1. cubic Ni in No. 225, step along [010] on the (100) surface, no reconstruction, monolayer-high, from the (501) vicinal surface with 8.7 Å wide terraces: RPBE on rescaled PBEsol geometries (remark: such dipoles came out smaller than the few measured ones) step dipole moment per repeat unit (positive when it reduces the work function) 0.175 D
2. the aqueous conversion of [Co(CH2N5)(OH)(H2O)4]⁺ (octahedral, singlet, ligand bound by 1 ring N) to [Co(CH2N5)(OH)(H2O)3]⁺ (trigonal bipyramidal, quintet, ligand bound by 1 ring N), balanced by liquid water; ligand, in any protonation state: 5-aminotetrazolate: PBE0-D3(BJ)/SMD//B3LYP-D4 with no outer waters (remark: not checked against measurements; a structure keeps a stray imaginary mode) standard Gibbs free energy change at 25 °C -28.8 kJ/mol
3. O-precovered Ru(0001) (0.25 ML, hcp sites, 2×2), Si atom (in C8H20N2Si; bonded to 2 N, and to O and Ru of the surface) of reacted SiH2(NHtBu)2 (split into C8H20N2Si (on O and Ru) and 2 × H (on Ru)), 0.57 nm⁻² coverage: r2SCAN ΔSCF on r2SCAN+rVV10 geometries (remark: its lab check passed, but had no case like this; other products may be lower) Si 2p3/2 BE (vs. E_F, one-point calibration to experiment) 100.54 eV
4. ligand-exchange pathway from ScBr₃ + SiH₂I₂ to ScBr₂I + SiH₂BrI in the gas phase: r2SCAN-D4//ωB97X-D3(BJ) (remark: not checked against measurements) enthalpy change from reactants to products at 298 K 2.1 kJ/mol
5. diamond(100)-2×1, clean, symmetric-dimer model, Hf atom (bonded to 4 Cl, and to C of the surface) of intact adsorbed HfCl4, 0.99 nm⁻² coverage: HSE06 ΔSCF on r2SCAN+rVV10 geometries (remark: not checked against measurements; a lower magnetic state wasn't used; less sure, as electrons probably drifted into a level that the hole pulls down; less sure for a transition metal in a compound) Hf 4f7/2 core-level shift with respect to Hf bound to 4 Cl atoms in gaseous HfCl₄ -1.72 eV
6. P42/mnm SnO₂ containing 5.7×10²⁰ I atoms/cm³ in place of 1.04% of the O atoms, dopants neutral and periodically arranged, cell fixed at undoped r2SCAN, Wyckoff site symmetry m, no SOC: TASK on r2SCAN geometries (remark: not checked against measurements; another form is close in energy, and other methods may prefer it) electron Fermi energy (E_F − E_c) with the donors replaced by host atoms and their electrons compensated by jellium 0.829 eV
7. In-Ga-Zn oxide (amorphous, 2:3:1 metal atomic ratio), O atom (neighbours Ga at 1.87 Å (which has 4 O), Zn at 1.89 Å (4 O), In at 2.15 Å (6 O), In at 2.20 Å (6 O); 3.97 Å from the defect) at an O vacancy (charge 0; the missing O was bonded to 1 In and 2 Ga; nearest metals In at 1.3 Å, Ga at 1.8 Å, Ga at 2.4 Å, In at 3.3 Å and Zn at 3.5 Å): r2SCAN with half a core hole (remark: such values missed their lab check; a learned potential made the glass) change in oxygen K-edge X-ray absorption onset energy from that of the same atom without the defect 0.47 eV, shift of the intensity-weighted mean energy of the O K-edge absorption vs. the same atom with the defect absent 0.04 eV
8. Zn in place of one Ti atom 1.1 Å below the Si/Ti-terminated Ti5Si3(0001) surface, Zn relaxes off the site: RPBE on rescaled rev-vdW-DF2 geometries (remark: the same calculation in rev-vdW-DF2 missed its lab check on pure metals) E_sub (Zn replacing Ti, solid Zn and Ti as references) 1.64 eV, seg. energy (ref. like site at depth 3.8 Å, negative favors this site) 0.06 eV
9. ligand-exchange pathway from NbF₅ + SiCl(CH₃)₃ to NbClF₄ + SiF(CH₃)₃ in the gas phase: PW6B95-D3(BJ)//ωB97X-D3(BJ) (remark: not checked against measurements) enthalpy of activation at 298 K (singlet pathway, from separated reactants) 37.4 kJ/mol
10. BeO in P63mc, wurtzite structure, in tension along [10-10], other stresses relaxed: r²SCAN shortest interatomic distance d(Be–O) at the highest stress for pairs that were neighbours before straining 1.63 Å, max. Be-O interatomic distance at max. stress (zero-strain neighbor list) 1.86 Å
11. dissociation of adsorbed (CH₃)₂NNH₂ into CH₃N(CH₂)NH₂* and H* on Ir(111) bearing 1.9 hexafluoroacetylacetonate per nm², 1.61 nm² cell, hfac: hexafluoroacetylacetonate: rev-vdW-DF2 (remark: this method missed its lab check on clean surfaces' barriers) transition-state energy relative to the adsorbed reactant 0.81 eV
12. Ni at the Σ9 (114)[1-10] symmetric tilt grain boundary in fcc Cu, substitutional solute on the Cu site, 0.92 atoms nm⁻²: LAK + Landauer transport (remark: the same calculation in r2SCAN missed its lab check on pure metals' clean boundaries; a lower structure may exist; the solute hardly binds there; the solute's site lies off the boundary plane; may not be converged) increase in resistance-area product over the clean boundary 0.009 fΩ m², areal resistance 0.132 fΩ m², 1 − T̄ (T̄ = mean electron transmission probability) 12.9 %, Landauer conductance divided by cross-sectional area 0.9838 ×10¹⁵ S/m²